Simulation summary

## 3C-SiC
PBEsol results
remark: doubtful: it includes the strain energy of another functional's geometry
energy relative to the R3m structure: 0.96 meV/atom